A freestanding sheet of ordered GeS0.25Se0.75 (P21/m) (3-layer slab) was studied in rVV10, where its calculated lowest direct band-gap energy E_dir equals 1.114 eV.

the Au3RbSi(11-20) surface (R3m) (film 6.8 angstroms in thickness) was studied in LDA (remark: doubtful: it includes the strain energy of another functional's geometry), where its surface energy per unit area equals 0.78 J m⁻².

Within HSEsol, the Be2MgP2(11-20) surface (P-3m1) (film 10.9 angstroms in thickness) is found to have a calculated Eg of 1.57 eV.

the NbHf2TiO8(100) surface (Cmmm) (film 10.1 angstroms in thickness) was studied in r²SCAN, where its vacuum work function equals 5.00 eV.